DFT results

formula; method; result
rhombohedral InSe(0001) on a cubic BAs(111)B substrate; r2SCAN+rVV10; interfacial dipole shift -0.21 eV
monolayer Cu2WS4 stacked on monolayer antimonene; r2SCAN+rVV10; dipole-induced potential step at the interface 0.10 eV
C2/c SrAl4O7(100) on R3m Sb2TeSe2(0001); r2SCAN+rVV10; interfacial dipole shift -0.18 eV
hexagonal SrAg5(0001) on a rhombohedral Al6Ge5(10-11) substrate; r2SCAN+rVV10; interfacial dipole shift -0.73 eV